{"compound": "cubic Si", "space_group": "Fd-3m, cubic", "system": "compression ∥ [111], all other σij = 0", "method": "HSE06 on r²SCAN geometries", "remark": "on a coarse k-mesh that may miss the band edges", "Eg at σ_max(r2SCAN) [eV]": 0.00}
{"compound": "AlN", "space_group": "P63mc, hexagonal", "system": "ordered alloy with Y substituting for 1 of 8 Al atoms, WZ structure, P3m1 Al7YN8 cell, charge state q = 0, tension ∥ [0001], other σij = 0", "method": "DFT-r2SCAN", "remark": "on a k-mesh that may miss the band edges", "calculated band gap at 0% tensile strain (highest occupied to lowest unoccupied level, zero if the solute adds carriers) [eV]": 3.82, "calculated band gap at 1% tensile strain (highest occupied to lowest unoccupied level, zero if the solute adds carriers) [eV]": 3.79, "calculated band gap at 2.5% tensile strain (highest occupied to lowest unoccupied level, zero if the solute adds carriers) [eV]": 3.69, "calculated band gap at 5% tensile strain (highest occupied to lowest unoccupied level, zero if the solute adds carriers) [eV]": 3.42, "calculated band gap at 7.5% tensile strain (highest occupied to lowest unoccupied level, zero if the solute adds carriers) [eV]": 3.14, "calculated band gap at 10% tensile strain (highest occupied to lowest unoccupied level, zero if the solute adds carriers) [eV]": 2.87}